DFT results

PbSnCl6 (space group Pmma) | rVV10 | volume per atom: 29.0 Å3/atom
CoPt2NiGe4 (space group Pm) | LDA | volume per atom: 14.3 Å3/atom
VW3Si8 (space group Immm, No. 71) | PBE | volume per atom: 13.5 Å3/atom
TaSnPtS6 (space group P3m1) | LDA | volume per atom: 19.1 Å3/atom